First-principles data

crystal & symmetry & case & method & result \\
\hline
Ag$_{3}$Au$_{7}$ & C2/m & - & N12 & density of electronic states g(E) within roughly 0.4 eV on either side of the Fermi level 0.260 states/eV per atom \\
AuBi$_{2}$Pd$_{3}$Sb$_{6}$ & R$\bar{3}$ & P$_{Bi}$ defect, 1 in 8 & PBEsol & density of electronic states g(E) within roughly 0.4 eV on either side of the Fermi level 0.400 states/eV per atom \\
O$_{6}$V$_{2}$W & P4$_{2}$/mnm & Pd$_{V}$ defect, 1 in 8 & r²SCAN & density of electronic states g(E) within roughly 0.4 eV on either side of the Fermi level 0.330 states/eV per atom; spin polarization around the Fermi energy 92.51 %; total spin magnetic moment of the cell 11 μB; largest single-site spin moment (m$_{max}$) 1.542 μB \\
AuAg2In & P4/mmm & - & r²SCAN & density of electronic states g(E) within roughly 0.4 eV on either side of the Fermi level 0.309 states/eV per atom \\
Hf$_{5}$Ir$_{6}$Mg & C2/m & - & PBEsol & density of electronic states g(E) within roughly 0.4 eV on either side of the Fermi level 0.565 states/eV per atom \\
SnTi$_{2}$Zn & I4/mmm & Ta$_{Ti}$ defect, 1 in 18 & PBEsol & density of electronic states g(E) within roughly 0.4 eV on either side of the Fermi level 0.756 states/eV per atom \\
AlRhY$_{4}$ & F$\bar{4}$3m & Au$_{Rh}$ defect, 1 in 4 & LDA & density of electronic states g(E) within roughly 0.4 eV on either side of the Fermi level 0.954 states/eV per atom \\
BaSrAl4 & F-43m & neutral Al vacancy, 24-atom cell & PBEsol & density of electronic states g(E) within roughly 0.4 eV on either side of the Fermi level 0.523 states/eV per atom \\
In$_{2}$Mg$_{6}$N & P4/mmm & - & OFR2 & density of electronic states g(E) within roughly 0.4 eV on either side of the Fermi level 0.321 states/eV per atom \\
Au$_{4}$BaBi & F$\bar{4}$3m & - & AM05 & density of electronic states g(E) within roughly 0.4 eV on either side of the Fermi level 0.308 states/eV per atom \\
Cu$_{2}$MgSr & P6$_{3}$/mmc & neutral V$_{Sr}$ defect, 32-atom cell & r²SCAN-L & density of electronic states g(E) within roughly 0.4 eV on either side of the Fermi level 0.467 states/eV per atom \\
BaFeP & P4/nmm & - & PBEsol & density of electronic states g(E) within roughly 0.4 eV on either side of the Fermi level 0.836 states/eV per atom \\